Calculations on gaseous SnH(OH)2⁺ (singlet, cation of: hydridodihydroxotin) with ωB97X-D3(BJ) yield an E_ZPE of 0.920 eV, a lowest harmonic wavenumber ν̃_min of 170 cm-1 and a maximum harmonic vibrational wavenumber of 3834 cm-1.